DFT results

[DFT-HSE06] GdMn3V4O12 (Im-3): maximum local moment m_max = 6.98 Bohr magnetons, net magnetization = 1.54 T
[DFT-r2SCAN] tetragonal ZnAl2S4 (zinc aluminum sulfide) (I-4), neutral vacancy on the Zn sublattice: vacancy-induced Δμ_tot = 2 Bohr magnetons
[DFT-r2SCAN] orthorhombic ThGe (thorium germanide) (Pnma), (001) surface plane: surface formation energy = 1.0 J/m²
[r²SCAN+U+rVV10] 2H-YCuO2: volumetric mass density = 5.03 g/cm^3, energy above the lowest-energy combination of other phases = 25 meV/atom
[DFT-r2SCAN] cubic intermetallic Gd3Sn (Pm-3m): mean atomic volume = 29 Å3/atom
[HSE06 (on a learned potential's structures, which DFT didn't relax again where its forces were small, with any size correction from that potential's own relaxations, and in HSE06's lattice)] cubic Ca4Ta6O19 (calcium tantalum oxide) (I23) (remark: here with no correction for the supercell's size): copper interstitial migration energy along the most favorable pathway (HSE06) = 1.119 eV
[r²SCAN+U] CdNi8Co3(PO4)8 (P1): incompressibility = 106 GPa
[r²SCAN+rVV10] half-Heusler YPdBi (F-43m): incompressibility = 90 GPa